DFT results

Calculations on the (001) surface of LiBaAlAs2 (space group Fddd) with r²SCAN yield an E_surf of 0.6 J m-2.
With r²SCAN, we obtain for the (100) surface plane of Cu2GePd5 (space group Pbam, orthorhombic) a work function of 4.6 eV.
With r²SCAN, we obtain for the (103) surface plane of Ba2In2Pd3PtTl2 (space group Pm, monoclinic) an E_surf of 0.7 J m-2.
With r2SCAN+rVV10, we obtain for Ca4I12LiNaRb2 (space group C2/m, monoclinic) a calculated electronic band gap of 4.3 eV.
Calculations on Mg2SnTe2I2 (space group R-3m) with r2SCAN+rVV10 yield a bulk modulus of 26 GPa.
With r²SCAN, we obtain for Ruddlesden–Popper gadolinium titanium oxysulfide a volumetric mass density of 5.54 g cm⁻³, an E_compound − E_competing phases of -42 meV atom⁻¹ and a cohesion energy of 6.58 eV/atom.
Calculations on orthorhombic strontium stannate (space group Pnma, orthorhombic) with r2SCAN+rVV10 yield a ΔHf of -2.6 eV/atom.
With r²SCAN, we obtain for Al30GeMnO48 (space group P1, triclinic) (remark: the magnetic order is undecided) a largest site-resolved magnetic moment of 4.05 Bohr magnetons.
Calculations on BaThO3 (space group Pnma) with r²SCAN yield a calculated electronic band gap of 4.7 eV.
Calculations on In5NaSe8 (space group F-43m, cubic) with r2SCAN+rVV10 yield a cell volume per atom of 27 Å3/atom.
Calculations on GaNi2Sn2 (space group P-3m1, trigonal) with r²SCAN yield a cell volume per atom of 17 Å3/atom.
Calculations on Ga31MoSb16Sn8Te8 (space group Cm, monoclinic) with r2SCAN+rVV10 yield a cell volume per atom of 29 Å3/atom.
Calculations on interstitial H in cinnabar-type HgSe (space group P3221) with r2SCAN, against HSE06's band edges (remark: relaxed again to a volume 11% larger than its try's) yield a defect donor level below the conduction band edge of 0.21 eV, an EA − EV of 1.56 eV, an energy separation between the deepest defect level and the nearest band edge of 0.21 eV and a defect formation energy of interstitial hydrogen in the +1 charge state for EF at the top of the valence band of 0.33 eV.
Calculations on AlTa4Te4 (space group Pbam, orthorhombic) with r2SCAN+rVV10 yield a cell volume per atom of 26 Å3/atom.
Calculations on the (10-10) surface plane of N2TeZr2 (space group P63/mmc, hexagonal) with r2SCAN+rVV10 yield a work function of 4.5 eV.
Calculations on As9MnSb3SiSn5Zn5 (space group P1, triclinic) with r2SCAN+rVV10 yield a volumetric mass density of 5.45 g cm⁻³, an E_compound − E_competing phases of 45 meV atom⁻¹ and a cohesion energy of 3.08 eV/atom.
With r2SCAN+rVV10, we obtain for the (11-1) surface plane of Ba2HfS6Sn (space group P21/c, monoclinic) an E_surf of 0.6 J m-2.
With r2SCAN+rVV10, we obtain for AuBiPd (space group P63/mmc, hexagonal) a volumetric mass density of 14.32 g cm⁻³, an E_compound − E_competing phases of 140 meV atom⁻¹, a cohesion energy of 3.67 eV/atom and a density of states at the Fermi level of 0.35 per eV per atom.
With r²SCAN, we obtain for Cu6Pd8Ta (space group P-31m, trigonal) a ΔHf of -0.1 eV/atom.
Calculations on Ag2HgS4Sn (space group I-42m, tetragonal) with r²SCAN yield a volumetric mass density of 5.57 g cm⁻³, an E_compound − E_competing phases of -3 meV atom⁻¹ and a cohesion energy of 2.95 eV/atom. As measured, Ag2HgS4Sn (orthorhombic) has a density of 5.774 g/cm³ (calculated from lattice parameters, X-ray).
Calculations on the (011) surface plane of AgCsTe (space group Pmma, orthorhombic) with r²SCAN yield an E_surf of 0.2 J m-2.
Calculations on ferric oxide (space group Pbca, orthorhombic) with r2SCAN+U yield a volumetric mass density of 5.30 g cm⁻³ and an E_compound − E_competing phases of 32 meV atom⁻¹. As measured, Fe2O3 (hematite, R-3c) has a density of 5.2 g/cm³ (298 K).
Calculations on Hf4NiTe3 (space group P4/nmm, tetragonal) with r2SCAN+rVV10 yield a net magnetic moment μ of 0.0 Bohr magnetons per atom.
With r²SCAN, we obtain for the (111) surface of Sr16Bi7PdPtSc7O48 (space group P-1) (remark: may be polar) an E_surf of 1.3 J m-2.
With r²SCAN, we obtain for the (001) surface plane of Os4Sc2TaZr (space group P4/mmm, tetragonal) an E_surf of 3.1 J m-2.
With r²SCAN, we obtain for the (11-20) surface plane of CoMo3Ti4 (space group R-3m, rhombohedral) an E_surf of 2.3 J m-2.
With r²SCAN, we obtain for Hf2ZrO (space group Cc) a cell volume per atom of 17 Å3/atom.
With r²SCAN, we obtain for Ni21Pt5Ta5Te10 (space group I4, tetragonal) a volumetric mass density of 10.36 g cm⁻³, an E_compound − E_competing phases of 14 meV atom⁻¹, a cohesion energy of 4.95 eV/atom and a density of states at the Fermi level of 0.47 per eV per atom.
With r²SCAN, we obtain for Cu4NaNi20Ta4Te4 (space group P4/mmm, tetragonal) a bulk modulus of 66 GPa.
Calculations on AlBeC3ScSi (space group P63mc, hexagonal) with r²SCAN yield a bulk modulus of 191 GPa.
Calculations on beryllium tungstate (space group F-43m, cubic) with GW (G0W0 from r2SCAN) yield a calculated electronic band gap of 7.9 eV.
With r2SCAN+rVV10, we obtain for Cu2HgS2Se2Sn (space group C2, monoclinic) a ΔHf of -0.4 eV/atom.